First-principles data

[r²SCAN+rVV10] amorphous Si oxynitride with 51% N (remark: a learned potential made the glass): κ_min (Cahill-Pohl, 300 K) = 1.4 W/mK, κ_min (Cahill-Pohl, high-T limit) = 1.9 W/mK, longitudinal wave velocity = 8.15 km s⁻¹, v_T = 4.82 km s⁻¹
[HSE06] melt-quenched amorphous O0.5714In0.1429Ga0.1429Zn0.1429, Ga-site Re, averaged over sites (remark: this method missed its lab check; a learned potential made the glass): ε_vert(+2→+3) − E_VBM = 0.47 eV, E_CBM − ε_vert(+2→+3) = 2.22 eV, ε_vert(+1→+2) − E_VBM = 1.05 eV, E_CBM − ε_vert(+1→+2) = 1.64 eV, ε_vert(0→+1) − E_VBM = 1.53 eV, E_CBM − ε_vert(0→+1) = 1.13 eV